Computed values

2H-decorated Si vacancy near the HfO₂/Si(001) interface, 3.1 Å into the Si from interface 1, the upper (001) face of Si against HfO2 by HISS (remark: one site in one model; includes a wider rearrangement of the stack; its rebonding leaves an atom further out short of a bond; not checked against measurements) → ΔE_rxn for passivation (ref. molecular H₂, E_F at Si midgap, neg. = exothermic) -0.88 eV
zinc-blende GaAs, Cl interstitial, charge +1, no free-carrier scattering, 1e20 defects/cm³ by r²SCAN + T-matrix and Boltzmann transport (remark: this method missed its lab check on dopants that give free carriers; the defect's scattering is probably a little low; rough, as an atom is too loosely held to be harmonic) → κ_ph at 300 K for a 20 nm phonon-boundary scattering length 5.41 W m⁻¹ K⁻¹, κ_ph at 300 K for a 100 nm phonon-boundary scattering length 10.1 W m⁻¹ K⁻¹, κ_ph at 300 K for a 1000 nm phonon-boundary scattering length 16.0 W m⁻¹ K⁻¹